First-principles data

[RPA@PBEsol//r2SCAN+rVV10] H₂S on hydroxylated anatase TiO₂(001) with 4.7 terminal OH per nm², molecularly adsorbed at 0.78 per nm² (remark: not checked against measurements; the real surface's reconstruction is left out): Ead (negative values indicate attraction to the surface) = -0.34 eV
[DFT-r2SCAN] tetragonal (P42/nmc) Hf0.5Zr0.5O2 with Al on 6.25% of the cation sites and compensating vacancies on 1.56% of the O sites, clamped to the polar phase's (111) plane at +2% biaxial strain, in its own lowest orientation, one quasi-random Hf15Zr15Al2O63 cell (remark: the same calculation in r2SCAN+rVV10 missed its lab check; the tetragonal cell is distorted, and is tetragonal only on average): energy relative to the polar orthorhombic Pca2_1 film = 5.3 meV per formula unit
[ωB97M-V/SMD//B3LYP-D4] aqueous H₂O₂ oxidation of the Ge–H bond in the SiGe model cluster Ge(GeH₃)₂(SiH₃)–H, 3 additional explicit water molecules, 1 M etchant, single-step oxidation (remark: this method missed its lab check): E_elec(RC) rel. to isolated reactants = -27.0 kJ/mol, ΔE_elec of the product complex vs. separated reactants = -390.0 kJ/mol
[HSE06 on r2SCAN geometries] amorphous oxide of Ga and Zn in the atomic ratio 1:1, Zn atom (neighbours O at 1.90, 1.92 and 2.00 Å; nearest metal Ga at 2.63 Å; 4.88 Å from the defect) at an O vacancy holding one H (charge 0; as H on metal; the missing O was bonded to 1 Ga and 2 Zn; nearest metals Zn at 1.5 Å, Zn at 2.1 Å, Ga at 2.7 Å, Ga at 3.0 Å and Ga at 3.4 Å) (remark: a learned potential made the glass; this form is never the stable one in HSE06): s-like net spin within the atom's PAW radius = 0.041 electrons, on-site p spin magnetisation within the PAW radius = 0.055 electrons, d-projected spin population within the atomic PAW sphere = 0.021 electrons
[HSE06-D3(BJ)//r2SCAN+rVV10] α-AlF3(11-20), ligand transfer F* + TiCl4 → Cl* + TiFCl3, which hands Cl to a top Al atom (originally bonded to 5 F), 1.39 nm² cell (remark: r2SCAN+rVV10 missed its lab check on barriers; a higher saddle may lie on the way; a lower path may exist): saddle-point energy relative to the separated reactants = -1.01 eV, reverse activation barrier relative to the adsorbed products = 0.45 eV, largest cumulative energy rise from any state to a later one on the reaction and desorption pathway = 1.53 eV
[a collision-limit estimate on PBE0-D3(BJ)] gas-phase reaction SiH3Br → SiH2Br + H (remark: not checked against measurements): upper-bound log10 k(p→∞) at 200 °C, with k in s⁻¹ = -22.5, upper-bound log10 k(p→∞) at 300 °C, with k in s⁻¹ = -15.6, upper-bound log10 k(p→∞) at 400 °C, with k in s⁻¹ = -10.7
[PBEsol on rescaled r2SCAN geometries (VASP)] InP [F-43m, cubic], S solute atom at an P lattice site, coherent TB on (111),, rotation-type twin, net charge +1, vs. the equivalent bulk site on whichever side of the polar fault is lower in energy (remark: not checked against measurements; uncertain by about 0.005 eV from the potential step across the fault): relative energy of the site with local hexagonal stacking 1.3 Å from the fault midplane on the cation-face side = -0.012 eV, relative defect energy ΔE at a cubic (k) site 2.1 Å from the fault mid-plane towards the anion-polar face = 0.014 eV
[PBEsol on r2SCAN+rVV10 geometries] rutile TiO2 with 1 Hf for Ti in 8 formula units, (101) film clamped to the lattice of IrO2, space group P-1, the ideal rutile cell's axes (remark: not checked against measurements; for one orientation of the dopants): site-averaged aa component of the O Born effective charge tensor = -3.16 e, mean oxygen dynamical effective charge along the b axis = -2.99 e, ⟨Z*cc⟩ of O = -3.66 e
[transition-state theory on r2SCAN+rVV10] fluorinated wurtzite ZnO(10-10) with 11.9 F/nm², ligand transfer F* + AlCl(CH3)2 → Cl* + AlF(CH3)2, which hands Cl to a top Zn atom (originally bonded to 4 F and 1 O; already with 1 Cl in place of as many F), 1.34 nm² surface cell (remark: this method missed its lab check on barriers; a higher saddle may lie on the way; a lower path may exist; the products lie above the transition state; the surface is metastable, as it has a lower form): log10 of the first-order rate constant in s⁻¹ for reaction of the adsorbed reactant at 150 °C = 10.9, log10 of the first-order rate constant in s⁻¹ for reaction of the adsorbed reactant at 250 °C = 11.3, log10 of the first-order rate constant in s⁻¹ for reaction of the adsorbed reactant at 350 °C = 11.5
[DFT-r2SCAN] ZnInGaO₄ [R3m, rhombohedral], substitutional vanadium impurity at the In site, ordered structure, +2 charge state: nearest-neighbor V–O distance (3 O atoms) = 1.79 Å, force constant k of the V–O stretch (3 nearest O atoms) = 12.8 eV/Å², V–O distance (4th to 6th nearest O atoms) = 2.12 Å, V–O stretching force constant for the 4th to 6th nearest O atoms = -1.5 eV/Å²
[ωB97X-D3(BJ)] gaseous RhHCpCl(CO): magnitude of the dipole moment = 5.66 D
[HISS] interstitial H in amorphous In-Ga-Zn oxide (In:Ga:Zn = 2:1:1), mean over sites (remark: a learned potential made the glass; not checked against measurements; some of its traps are shallow in r2SCAN, and may ionise in a larger cell): relative energy of OH beside two trapped electrons with respect to the hydride (q = -1) = -0.32 eV
[DFT-PBEsol] Sn-doped polar orthorhombic (Pca2_1) Hf₀.₅Zr₀.₅O₂ with Sn on 6.25% of the cation sites and uncompensated vacancies on 3.12% of the O sites, 0 GPa, Hf₁₅Zr₁₅Sn₂O₆₂ quasirandom supercell, single configuration, single domain, 1-axis on the long axis, 3-axis on the polarization vector as defined from cubic fluorite (remark: not checked against measurements): piezoelectric coefficient e33 = -1.24 C m⁻², piezoelectric coefficient e31 = -1.62 C m⁻², piezoelectric coefficient e32 = -1.71 C m⁻², piezoelectric coefficient e15 = -0.30 C m⁻², piezoelectric coefficient e24 = 0.67 C m⁻²
[DFT-PBEsol] polar orthorhombic (Pca21) Hf0.5Zr0.5O2 with Ga on 6.25% of the cation sites and compensating vacancies on 1.56% of the O sites, clamped to the polar phase's (001) plane at 0% biaxial strain, in its own lowest orientation, one quasi-random Hf15Zr15Ga2O63 cell (remark: not checked against measurements): energy relative to the polar orthorhombic Pca2_1 film = 0.0 meV per formula unit
[r2SCAN on r2SCAN+rVV10 geometries] a-SiCN:H with 39 at.% H (modeled as Si₃₆N₂₂C₂₈H₅₄), reaction Si-CH3 + HBr → Si-Br + CH4 of one molecule with one Si-CH3 bond, for cleavage of one typical 1.87 Å bond between the attacked Si center with 1 H and 3 C ligands and a leaving C connected to 3 H and 1 Si at 105, 113 and 114 degrees to that bond (remark: not checked against measurements; the glass is a bond-switching model): reactant complex energy with respect to the isolated molecule and the empty glass = 0.16 eV
[r2SCAN+rVV10] wurtzite Al₀.₆₇Sc₀.₃₃N alloyed with Lu at 12.5% of the cation sites, stress-free, Al₂₆Sc₁₆Lu₆N₄₈ SQS supercell, one configuration, monodomain (remark: not checked against measurements): C11 = 278 GPa, C12 = 154 GPa, C13 = 135 GPa, C33 = 172 GPa, C44 = 104 GPa
[ωB97M-V//ωB97X-D3(BJ)] gaseous CrO(OH), name: hydroxooxochromium: Cr 3d weight in the excess-electron MO of the relaxed anion = 45 %, O 2p weight in the excess-electron MO of the relaxed anion = 44 %, proportion of the added electron's orbital lying outside the occupied shells of the free atoms at the optimized anion geometry = 11 %, √⟨r²⟩ of the excess-electron orbital at the anion's equilibrium structure = 1.4 Å
[HSE06 on r2SCAN geometries] a-InGaZnO (In:Ga:Zn = 4:1:1), H atom (of a hydroxyl; nearest O at 0.977 and 1.87 Å; its O has Ga at 1.90 Å (which has 4 O), Zn at 2.10 Å (5 O)) at interstitial H (charge -1; as a hydroxyl; nearest metals Ga at 2.3 Å, In at 2.4 Å, In at 2.6 Å, Zn at 2.7 Å and In at 2.7 Å) (remark: such values missed their lab check, which had only other elements; a learned potential made the glass; metals trap two of the electrons, and in HSE06 such forms are almost never as stable as charge +1): NQCC C_Q for ²H = 0.253 MHz, quadrupolar asymmetry parameter ηQ = 0.04
[PBEsol ΔSCF on HSE06 geometries] SiO₂/GaN (polar faces), O atom (bonded to 2 Si at 1.61 to 1.63 Å with an angle of 143°; 4.8 Å from the defect's centre; 3.2 Å into the amorphous SiO2 from the interface at the Ga face (0001) of GaN) at an O vacancy (charge 0; 1.2 Å into the amorphous SiO2 from the interface at the Ga face (0001) of GaN) in a stack (remark: atoms' shifts narrowly missed their lab check; one small model of the interface): O 1s binding energy shift relative to the average inside the defect-free amorphous SiO₂ = -0.20 eV, initial-state part of ΔEB(O 1s) w.r.t. the mean EB of interior sites in amorphous SiO₂ with the defect absent = 0.04 eV, core-hole relaxation contribution to the O 1s chemical shift vs. the defect-free a-SiO₂ interior average = -0.24 eV
[r2SCAN-D4//PBE0-D3(BJ)] gas-phase reaction [Pb(NEtMe)2]2 → 2 Pb(NEtMe)2 (remark: not checked against measurements): ΔH_diss at 298 K = 129.6 kJ/mol
[B2GP-PLYP-D3(BJ)//ωB97X-D3(BJ)] gas-phase ion-pair formation e⁻ + InMe(acac) → InMe⁺ + acac⁻ + e⁻, acac: acetylacetonato (remark: not checked against measurements): thermochemical threshold Eth(0 K) = 6.99 eV
[DFT-PBEsol] superlattice of alternating (001) layers of perovskite SrTiO₃ and SrSnO₃, period of 1 + 1 cation layers, stress-free P1 structure, a ≤ b in pseudocubic notation (remark: the same calculation in r2SCAN+rVV10 missed its lab check; functionals disagree on how polar it is; the cell is polar, so this may be a frozen ferroelectric's response; its symmetry isn't settled; omits the quantum motion that keeps real SrTiO3 non-polar): frequency of the a-polarised soft phonon = 116 cm^-1, soft-mode frequency (E ∥ b) = 86 cm^-1, soft-mode frequency ωs in the c direction = 148 cm^-1, soft-mode dielectric strength normalised to the sum over all polar phonons (E ∥ a) = 0.22, soft-mode fraction of the ionic dielectric tensor component ε_ion,bb = 0.27, relative contribution of the soft mode to the lattice dielectric constant along c = 0.16
[DFT-r2SCAN] monoclinic (P21/c) HfO2 with Sr on 3.12% of the cation sites and compensating vacancies on 1.56% of the O sites, clamped to the polar phase's (001) plane at +1% biaxial strain, in its own lowest orientation, one quasi-random Hf31SrO63 cell (remark: not checked against measurements): shortest pseudocubic lattice parameter = 5.086 Å, length of the middle pseudocubic axis = 5.253 Å, maximum pseudocubic lattice parameter = 5.312 Å
[r2SCAN on HSE06 geometries] baddeleyite-type HfO₂, Cr(Hf) defect, charge +2, spin 1, about C1 symmetry, nucleus: Hf with 7 O at 2.03 to 2.24 Å, 3.08 Å from the atom with the most spin (remark: hardly checked against measurements for such a metal; a lower, rearranged state exists; the isotropic part lacks core polarization): isotropic component of the ¹⁷⁷Hf hyperfine tensor = 19.2 MHz, ¹⁷⁷Hf anisotropic hyperfine parameter b (A∥ = a + 2b) = 1.06 MHz
[B3LYP-D4/C-PCM with no outer waters] [Ni(C₃H₄N₂)₂(H₂O)₄]²⁺(aq), octahedral, triplet, ligand bound by 2 ring N, protonated at ring N ×2; ligand, in any protonation state: pyrazole: bond distance from Ni to the endocyclic N atom of the ligand = 2.055 Å, length of the shortest Ni–OH₂ bond = 2.109 Å, length of the longest nickel–water bond = 2.123 Å
[DFT-r2SCAN] interstitially incorporated Cu in amorphous TeO₂, q = +2, EF = Eg/2 above the VBM, average of the lowest-energy sites of all cells (remark: not checked against measurements; a learned potential made the glass): incorporation energy with respect to bulk Cu = 0.71 eV, solution energy relative to a free Cu atom = -3.18 eV
[ωB97X-D3(BJ)] transition state for gas-phase ligand exchange between WF₆ and AlH₃ to give WHF₅ and AlH₂F, singlet channel, step 2 out of 2: r_Al–F (bond formed during the reaction) = 1.75 Å, MBO(Al–F) for the bond formed during the reaction = 0.73
[scalar-relativistic MP2] an isolated pair of neutral Cd and Sb atoms, lowest electronic state found, relative to the separate atoms (remark: not checked against measurements): energy relative to the separated atoms at R = 2.6 Å = 0.319 eV, energy relative to the separated atoms at R = 2.8 Å = 0.127 eV
[ωB97M-V//ωB97X-D3(BJ)] gas-phase dissociative electron attachment e⁻ + AsH(iPr) → AsH⁻ + iPr (remark: not checked against measurements): thermochemical threshold Eth(0 K) = 1.24 eV
[PBE0-D3(BJ)//ωB97X-D3(BJ)] reaction AsO(OH)(g) + e⁻ → As(OH)⁺(g) + O(g) + 2e⁻ (remark: not checked against measurements): thermochemical threshold Eth(0 K) = 13.87 eV
[r2SCAN+rVV10] La,Ga-codoped polar orthorhombic (Pca2_1) Hf₀.₅Zr₀.₅O₂ with La on 6.25% and Ga on 6.25% of the cation sites and compensating vacancies on 3.12% of the O sites, 0 GPa, Hf₁₄Zr₁₄La₂Ga₂O₆₂ quasirandom supercell, single configuration, single domain, 1-axis on the long axis, 3-axis on the polarization vector as defined from cubic fluorite (remark: not checked against measurements): C11 = 337 GPa, C22 = 338 GPa, C33 = 352 GPa, C23 = 121 GPa, C13 = 112 GPa, C12 = 134 GPa
[RPBE ΔSCF on r2SCAN+rVV10 geometries] bare Mo(110) slab, surface Mo atom (bonded to 10 Mo, and to N and Hf of the adsorbate; 0.2 Å above the adsorbate-free surface's top heavy atom) beside the adsorbed product of the step Hf(NMe2)4 → Hf(NMe2)3* + NMe2*, adsorbed at an areal density of 0.89/nm² (remark: its lab check passed, but had no case like this; the product may have lower forms): Mo 3d5/2 core-electron binding energy (CEBE) from EF on a scale anchored to one measured line = 227.84 eV, Mo 3d5/2 relative binding energy (substrate line set to zero) = -0.06 eV